DFT results

PET-MAD-S 1.6 (machine-learned potential) predicts that the (100) surface of D022 Pd3Ta in I4/mmm (5.9 Å film) has a surface energy of 2.30 J/m2.
GGA-PBEsol predicts that the (11-20) surface of IrAl3 in P63/mmc (4.3 Å film) (remark: doubtful: it includes the strain energy of another functional's geometry) has a surface energy of 1.54 J/m2.
PET-OMAD-S (machine-learned potential) predicts that the (110) surface of AlN2Sc in P4/mmm (6.4 Å film) has a surface energy of 1.19 J/m2.
LDA gives the (010) surface of Ca2SnZn in Amm2 (8.7 Å film) (remark: doubtful: it includes the strain energy of another functional's geometry) a surface energy of 0.79 J/m2.
r²SCAN predicts that the (010) surface of Al4As3P in Cm (4.0 Å film) has a surface energy of 0.69 J/m2.
r²SCAN predicts that the (100) surface of PSnSr in P4/nmm (4.3 Å film) (remark: doubtful: it includes the strain energy of another functional's geometry) has a surface energy of 0.73 J/m2.
rigid-ion Morse (force field) predicts that the (001) surface of O4TiZr in I41/a (7.8 Å film) has a surface energy of 1.25 J/m2.
GGA-PBEsol gives the (010) surface of BaPb in Cmcm (19.4 Å film) (remark: doubtful: it includes the strain energy of another functional's geometry) a surface energy of 0.28 J/m2.
GGA-PBE gives the (110) surface of alpha-ClCs (17.3 Å film) (remark: doubtful: it includes the strain energy of another functional's geometry) a surface energy of 0.12 J/m2.
Experimentally, ZnSe (F-43m) has a surface energy of 0.6 J/m² ((110) face, fracture energy, fracture experiments). GGA-PBEsol predicts that the (10-10) surface of wurtzite ZnSe in P63mc (6.9 Å film) has a surface energy of 0.36 J/m2.
r²SCAN gives the (100) surface of FeB-type HfSi (3.4 Å film) a surface energy of 2.56 J/m2.
GGA-PBEsol predicts that the (101) surface of ZrSiSe in P4/nmm (13.2 Å film) has a surface energy of 1.57 J/m2.
EAM (force field) gives the (11-20) surface of AlCu in P-6m2 (9.7 Å film) a surface energy of 1.43 J/m2.
RPBE gives the (110) surface of chalcopyrite CuInTe2 (6.6 Å film) (remark: doubtful: this method may have relaxed the cell to another structure than the given one) a surface energy of 0.22 J/m2.
GGA-PBE gives the (110) surface of LiPd2Sn in Fm-3m (6.7 Å film) a surface energy of 0.88 J/m2.
GGA-PBE predicts that the (001) surface of MnP-type NiSi in Pnma (11.2 Å film) has a surface energy of 1.87 J/m2.
BLYP gives the (10-10) surface of C2NbV in R-3m (5.3 Å film) (remark: doubtful: it includes the strain energy of another functional's geometry) a surface energy of 2.58 J/m2.
GGA-PBEsol gives the (11-20) surface of GeMg4Si in R-3m (4.5 Å film) a surface energy of 0.80 J/m2.
GGA-PBE gives the (100) surface of F4MgNi in Cmmm (9.9 Å film) a surface energy of 0.57 J/m2.
GGA-PBEsol gives the (101) surface of RhPb2 in I4/mcm (11.0 Å film) a surface energy of 0.74 J/m2.
GGA-PBEsol predicts that the (110) surface of fluorite-type Ga2Pt in Fm-3m (8.4 Å film) has a surface energy of 1.17 J/m2.
MEAM (force field) gives the (100) surface of FeCo4 in C2/m (10.7 Å film) a surface energy of 2.15 J/m2.
GGA-PBE predicts that the (100) surface of C2N3Zr5 in C2/m (14.6 Å film) (remark: doubtful: it includes the strain energy of another functional's geometry) has a surface energy of 1.84 J/m2.
Measurements on Ni (Fm-3m) find a mean surface energy of 1.81 J/m² (solid-vapor, at the melting point). PET-OMat-S (machine-learned potential) predicts that the (001) surface of Ni in Fm-3m (8.8 Å film) has a surface energy of 2.44 J/m2.
r²SCAN predicts that the (010) surface of HfZrNbN3 in Imm2 (6.8 Å film) has a surface energy of 1.60 J/m2.
In experiments on K (bcc, Im-3m), the mean surface energy is 0.149 J/m². GGA-PBEsol predicts that the (111) surface of bcc K (21.2 Å film) (remark: doubtful: it includes the strain energy of another functional's geometry) has a surface energy of 0.15 J/m2.
LDA gives the (11-20) surface of CTiW in P3m1 (7.5 Å film) (remark: doubtful: it includes the strain energy of another functional's geometry) a surface energy of 3.75 J/m2.
r²SCAN+D4 predicts that the (11-20) surface of CuPt-ordered As2GaIn in R3m (10.4 Å film) (remark: doubtful: it includes the strain energy of another functional's geometry) has a surface energy of 0.69 J/m2.
PET-OMat-S (machine-learned potential) gives the (010) surface of AlN6Sc3Y2 in C2/m (14.6 Å film) a surface energy of 2.08 J/m2.
GGA-PBEsol gives the (110) surface of B2 AlNi in Pm-3m (8.2 Å film) (remark: doubtful: it includes the strain energy of another functional's geometry) a surface energy of 1.85 J/m2.
PET-OMAD-S (machine-learned potential) predicts that the (110) surface of TiSnS4 in Imma (7.5 Å film) has a surface energy of 0.38 J/m2.
GGA-PBE gives the (11-20) surface of BiGa5Sb4 in R3m (4.4 Å film) a surface energy of 0.32 J/m2.